Task: estimate the DFT-r2SCAN result for MgZrIn (Amm2, orthorhombic).
Answer: plasma frequency 3.52 eV, root-mean-square Fermi velocity 5.29 ×10⁵ m/s, ρ0 × λ 21.8 ×10⁻¹⁶ Ω m², smallest intraband plasma frequency 2.78 eV, max. plasma freq. 4.42 eV and ρ0λ along the best axis 13.6 ×10⁻¹⁶ Ω m²

Q: What does r2SCAN+rVV10 shifted to the HSE06 gap give for Cs2Rh3S4 (Fmmm, orthorhombic)?
A: The long-wavelength index of refraction is 2.63, the clamped-ion dielectric permittivity ε(∞) is 6.93, the refractive index at 589 nm is 3.04, the long-wavelength refractive-index anisotropy is 0.368, the Δn at 589 nm is 0.656 and the absorption threshold for vertical transitions at α = 1 μm⁻¹ is 2.04 eV.

Q: What does DFT-r2SCAN give for GaCr3HfSe8 (R3m, rhombohedral)?
A: The magnetization M is 0.0 μB per atom.

Q: What does DFT-HSE06 give for ordered K0.5Na0.5Br (R-3m, rhombohedral)?
A: The theoretical direct gap Eg^dir is 5.53 eV, the theoretical band gap including spin-orbit coupling is 5.36 eV and the theoretical SOC-corrected minimum direct gap is 5.36 eV.